First-principles data

formula	space group	theory	mixing energy relative to CdHgSe2 and ZnCdSe2 in the Cm structure [meV/atom]
ordered Zn0.25Cd0.5Hg0.25Se	Cm, No. 8	sX-LDA	6.214